N12 gives orthorhombic CuRuY [Imma, orthorhombic] ((001)-plane biaxial strain: -2%) an electronic density of states near the Fermi level (within about 0.2 eV) of 0.580 states/eV per atom.